First-principles data

| crystal | symmetry | system | functional | remark | result | measured |
|---|---|---|---|---|---|---|
| Ca6TiO8 | Fm-3m, no. 225 | N atom occupying an O lattice site (5-fold site), N doping level: 6.25% | hybrid DFT (HSE06) | doubtful: two programs disagree under PBEsol | maximum spin magnetic moment on a single atom 0.559 μ_B | - |
| Ba2RuO2Se2 | C2/m, no. 12 | - | DFT (PBEsol) | - | cell volume per atom 21.3 Å3/atom | - |
| CsBeF3 | P212121, no. 19 | (100) surface, 4.8 Å thick | DFT (r2SCAN) | - | calculated Eg^dir 7.428 eV | - |
| ZrNi6Si4 | P-6m2, no. 187 | Sn atom occupying a Si lattice site (6-fold site), 1 out of 12 | BEEF-vdW | - | density of states N(E) averaged over approximately EF ± 0.4 eV 0.530 states/eV per atom | - |
| Ta2VN3 | P-6m2, no. 187 | O atom occupying a N lattice site (next to 6 Ta), 1 out of 12 | optPBE-vdW | - | density of states N(E) averaged over approximately EF ± 0.4 eV 0.170 states/eV per atom | - |
| CsRb3Pt2Bi4 | Amm2, no. 38 | - | evGW0@PBEsol | - | calculated bandgap energy 0.58 eV | - |
| Ti5Sn | Cmmm, no. 65 | (100) surface, 8.0 Å thick | PET-OMat-S (machine-learned potential) | - | E_surf 1.50 J m⁻² | - |
| InGaAs2 | Pmm2, no. 25 | Al atom occupying an In lattice site (site 1 of 2), 1 out of 6 | DFT (r2SCAN) | - | substitution energy -0.54 eV | - |
| ScMnF5 | C2/c | neutral F vacancy (site 1 of 3), 28-atom cell | DD-RSH-CAM | doubtful | calculated max. energy gap near EF 4.342 eV | - |
| CdTe | Pbca, no. 61 | (010) surface, 9.2 Å thick | r2SCAN+rVV10 | - | VBM depth below vacuum 5.61 eV | CdTe (F-43m): ionisation energy = 5.8 eV |
| Pd5AuIn3 | P63/mcm, no. 193 | Zn atom occupying a Pd lattice site (14-fold site), 1 out of 20 | PET-MAD-S 1.6 (machine-learned potential) | - | substitution energy 0.26 eV | - |
| Ti2NbRu6Al3 | P-3m1, no. 164 | (10-10) surface, 3.7 Å thick | optPBE-vdW | doubtful: it includes the strain energy of another functional's geometry | E_surf 2.67 J m⁻² | - |
| Hf4SbAsP2 | P-6m2 | - | v2-sregTM | - | calculated bandgap energy 0.00 eV | - |
| CuAl5 | P-3m1, no. 164 | Ge atom occupying an Al lattice site (site 3 of 3), 1 out of 20 | DFT (r2SCAN) | - | substitution energy 0.62 eV | - |
| In2SbBi | I-42d, no. 122 | - | DFT (r2SCAN) | - | formation energy -0.16 eV atom⁻¹ | - |
| MoSn2O6 | P42/mnm, no. 136 | - | DFT (PBEsol) | - | net magnetization 0.12 μB per atom | - |
| Ga8N2AsP3Sb2 | C2, no. 5 | - | PET-MAD-S 1.6 (machine-learned potential) | - | cell volume per atom 19.5 Å3/atom | - |
| WSiC2 | R3m, no. 160 | - | DFT (r2SCAN) | - | cell volume per atom 11.6 Å3/atom | - |
| SrAg2GaSn | Imm2 | (010) surface, 6.7 Å film | r2SCAN+SOC | doubtful | density of states N(E) averaged over approximately EF ± 0.2 eV 0.411 states/eV per atom | - |
| LaScAgGa | F-43m, no. 216 | neutral Sc-on-La antisite defect, supercell size: 32 atoms | HSE12 | - | density of states N(E) averaged over approximately EF ± 0.4 eV 0.500 states/eV per atom | - |
| Hf3Zn3N | Fd-3m | Se substituting for N, 1 in 4 | hybrid DFT (HSE06) | - | substitution energy 2.87 eV | - |
| Si4TeS7 | P1 | - | HSE06+D3(BJ) | - | cell volume per atom 24.6 Å3/atom | - |
| Mg4NiCu2 | R-3m, no. 166 | - | DFT (PBEsol) | - | second-order elastic constant C33 98.46 GPa; second-order elastic constant C44 30.63 GPa; Poisson's ratio from the Hill-averaged bulk and shear moduli 0.318; vL (polycrystal) 5.001 km/s; transverse sound velocity vt of the polycrystalline aggregate 2.583 km/s; Debye temperature derived from elastic moduli 338.9 K | - |
| CaPt3Al2 | P6/mmm | - | optB88-vdW | doubtful: it includes the strain energy of another functional's geometry | formation energy -1.05 eV atom⁻¹ | - |